cubic trivanadium silicide
functional: BLYP
elastic stiffness coefficient c33: 199 GPa
elastic stiffness coefficient c44: 50.5 GPa
elastic stiffness coefficient c66: 50.5 GPa
measured: C44 = 81 GPa (A15)